## amorphous Al2O3 surface with OH at an areal density of 7.2 nm⁻², I atom (in I3Si; bonded to Si; one of 3 alike) of reacted SiI4 (split into I3Si (on O) and I (with no bond to the surface)), 0.90 nm⁻² coverage
HSE06 ΔSCF on r²SCAN+rVV10 geometries results
remark: not checked against measurements; one small patch, and a learned potential made the glass; the surface is metastable, as it has a lower form; other products may be lower
ΔBE(I 3d5/2) vs. I bonded to Si in SiI4(g): -1.17 eV

## MoCp(CO)2(NO) adsorbed on Mo(110) precovered with 11.4 O per nm², simulation cell of 1.75 nm² in the surface plane
rev-vdW-DF2 results
remark: the layer rearranges into a higher form than its reference, and a lower one may exist; the layer has a lower arrangement that the search missed
adsorbate net charge from Bader charge analysis: -1.24 e
adsorption-induced work function shift Δφ: -0.74 eV
upper end of the adsorbate's harmonic vibrational spectrum: 3161 cm^-1

## one Ru adatom at the triangular-microfaceted B step of the Cu(111) surface
transition-state theory on RPBE with r²SCAN+rVV10's prefactor results
remark: the same calculation in r2SCAN+rVV10 missed its lab check on barriers; the adatom is metastable, as it's lower once it enters or rearranges the surface; only a scale, as the barrier is under 3 kT
terrace diffusion hop rate per path at 25 °C: 4.4e+11 s⁻¹
terrace diffusion hop rate per path at 100 °C: 5.6e+11 s⁻¹
terrace diffusion hop rate per path at 250 °C: 7.2e+11 s⁻¹
terrace diffusion hop rate per path at 400 °C: 8.3e+11 s⁻¹

## InGaZnO4 with an amorphous structure, Ga atom (bonded to 5 O; 3.95 Å from the defect) at interstitial H (charge -1; as H on metal; nearest metals Zn at 1.6 Å, Ga at 1.7 Å, Zn at 3.0 Å, Zn at 3.2 Å and Ga at 3.3 Å)
LAK on r²SCAN geometries results
remark: such values missed their lab check; a learned potential made the glass; usually not the lowest form at this charge
⁷¹Ga NMR quadrupolar coupling parameter C_Q: 14.4 MHz